rhombohedral BiMgO3 (space group R3, No. 146) was studied in a fit to the RPA's screening (on r2SCAN's bands), where its inverse range of the dielectric screening equals 1.35 Å⁻¹.
Within r2SCAN+rVV10, a (01-1)-oriented surface of triclinic Ba4Se3Si2Te5 (space group P1, No. 1) is found to have a surface energy σ of 0.32 J/m^2.
A (010)-oriented surface of monoclinic Cu2SSe3SiZn (space group Pc, No. 7) was studied in RPBE, where its H adsorption energy (RPBE) equals 1.11 eV.
A neutral N monovacancy in rock-salt NTi (space group Fm-3m, No. 225) was studied in DFT (r2SCAN), where its change in total supercell magnetisation on introducing a vacancy equals 0.00 Bohr magnetons.
Within r2SCAN+U, monoclinic B16Co7MgO32 (space group C2, No. 5) is found to have a crystal density of 4.22 g/cc and a decomposition energy ΔE_d (compound minus competing phases) of 48 meV per atom.
Within DFT (r2SCAN), a (0001)-oriented surface of rhombohedral Hf2In2Rh3 (space group R-3m, No. 166) is found to have a work function of 4.34 eV.
CuNi7Ta16O48 (space group P-1) was studied in hybrid DFT (HSE06), where its enthalpy of formation equals -2.62 eV per atom.
Ta11Cr4 (space group P42/mnm) was studied in DFT (r2SCAN), where its calculated VBM–CBM gap equals 0.00 eV.